Simulation summary

Crystal	Space group	System	Functional	Nuclear quadrupole coupling constant C_Q of ⁷³Ge [MHz]	Atomic spin population (Voronoi partitioning) [electrons]
rutile germania	P4₂/mnm	Y_Ge, charge 0, spin 1/2, about Cs symmetry, nucleus: Ge with 6 O at 1.79 to 1.93 Å, 1.93 Å from the atom with the most spin	r2SCAN on HSE06 geometries	24.4	-0.007